Crystal, Symmetry, Theory, Remark, net magnetic moment μ [μB/atom]
ZnSeO₃, "Pnma, #62", r²SCAN, -, 0.00
In₃Y₂LaO₉, "P6₃cm, #185", r²SCAN, -, 0.00
Nd₃Si₆N₁₁, "P4bm, #100", r²SCAN, 4f moments left out, 0.00
Y5Ni8Cu4, Imm2, r²SCAN, -, 0.00